First-principles data

| compound | system | method | remark | result |
|---|---|---|---|---|
| cluster of 6 Mn atoms on the bare TaC(100) surface | lowest-energy geometry found, no chemical reaction with the support | DFT (PBEsol) | the same calculation in r2SCAN+rVV10 missed its lab check | −E_form per atom of the adsorbed cluster, relative to isolated adatoms (positive = stable) 1.00 eV; energy to remove one atom from the cluster as an isolated adatom 1.12 eV; binding energy per atom relative to free atoms (positive = bound) 3.60 eV; energy required to break up into separate 4- and 2-atom clusters on the surface 0.86 eV; energy required to break up into separate 3- and 3-atom clusters on the surface 1.99 eV |
| cluster of 4 Al atoms on the bare GaN(10-10) surface | lowest-energy geometry found, no chemical reaction with the support | HSE06+D3(BJ)//r2SCAN+rVV10 | the same calculation in r2SCAN+rVV10 missed its lab check; the intact adatom is only metastable; the program warned about an electronic state | −E_form per atom of the adsorbed cluster, relative to isolated adatoms (positive = stable) 0.63 eV |
| a 5-atom Sb cluster on bare TiC(100) | lowest form found, unreacted with the surface | RPBE | the same calculation in r2SCAN+rVV10 missed its lab check | −E_form per atom of the adsorbed cluster, relative to isolated adatoms (positive = stable) 0.49 eV; energy to remove one atom from the cluster as an isolated adatom 0.32 eV; binding energy per atom relative to free atoms (positive = bound) 2.51 eV; energy required to break up into separate 3- and 2-atom clusters on the surface -0.01 eV |
| cluster of 3 Mg atoms on the bare ZrN(100) surface | lowest-energy geometry found, no chemical reaction with the support | DFT (PBEsol) | the same calculation in r2SCAN+rVV10 missed its lab check | −E_form per atom of the adsorbed cluster, relative to isolated adatoms (positive = stable) 0.32 eV; energy to remove one atom from the cluster as an isolated adatom 0.52 eV; excess energy per atom relative to the bulk metal 0.33 eV; binding energy per atom relative to free atoms (positive = bound) 1.39 eV |
| a 2-atom Mg cluster on bare InP(110) | lowest form found, unreacted with the surface | r2SCAN+rVV10 | this method missed its lab check; the intact adatom is only metastable; the flat form isn't level | −E_form per atom of the adsorbed cluster, relative to isolated adatoms (positive = stable) -0.25 eV; energy to remove one atom from the cluster as an isolated adatom -0.49 eV |
| cluster of 2 Ag atoms on the bare RuO2(110) surface | lowest-energy geometry found, no chemical reaction with the support | RPBE | the same calculation in r2SCAN+rVV10 missed its lab check; the slab's magnetism may be an artefact | −E_form per atom of the adsorbed cluster, relative to isolated adatoms (positive = stable) 0.44 eV; energy to remove one atom from the cluster as an isolated adatom 0.87 eV; excess energy per atom relative to the bulk metal 0.58 eV; binding energy per atom relative to free atoms (positive = bound) 1.44 eV |
| cluster of 4 Re atoms on the bare MgO(100) surface | lowest-energy geometry found, no chemical reaction with the support | HSE06+D3(BJ)//r2SCAN+rVV10 | the same calculation in r2SCAN+rVV10 missed its lab check; the program warned about an electronic state | −E_form per atom of the adsorbed cluster, relative to isolated adatoms (positive = stable) 2.54 eV; binding energy per atom relative to free atoms (positive = bound) 3.59 eV; energy required to break up into separate 2- and 2-atom clusters on the surface 4.08 eV |
| 6-atom Bi cluster on clean Si(100), p(2×2) asymmetric-dimer reconstruction | lowest-energy geometry found, no chemical reaction with the support | r2SCAN+rVV10 | this method missed its lab check | −E_form per atom of the adsorbed cluster, relative to isolated adatoms (positive = stable) 0.54 eV; energy to remove one atom from the cluster as an isolated adatom 0.99 eV; binding energy per atom relative to free atoms (positive = bound) 3.27 eV; energy required to break up into separate 4- and 2-atom clusters on the surface -0.23 eV; energy required to break up into separate 3- and 3-atom clusters on the surface 0.14 eV |
| Sn_4 on the Ru(0001) surface with θ_H = 1 ML in fcc hollows | lowest-energy geometry found, no chemical reaction with the support | r2SCAN+rVV10 | this method missed its lab check; includes the adatoms' reaction with the surface's H | −E_form per atom of the adsorbed cluster, relative to isolated adatoms (positive = stable) 0.06 eV; energy to remove one atom from the cluster as an isolated adatom 0.12 eV |
| Nb_2 cluster on monolayer WS2 | lowest-energy geometry found, no chemical reaction with the support | HSE06+D3(BJ)//r2SCAN+rVV10 | the same calculation in r2SCAN+rVV10 missed its lab check; the intact adatom is only metastable | −E_form per atom of the adsorbed cluster, relative to isolated adatoms (positive = stable) 1.01 eV; energy to remove one atom from the cluster as an isolated adatom 2.01 eV |